| Crystal | Space group | System | Method | Density of states within about 0.2 eV of the Fermi energy [states/eV per atom] |
|---|---|---|---|---|
| monoclinic Y₂Al₃Si₂ | C2/m, no. 12 | (001) face, 12.9 Å film | HSE06 | 0.316 |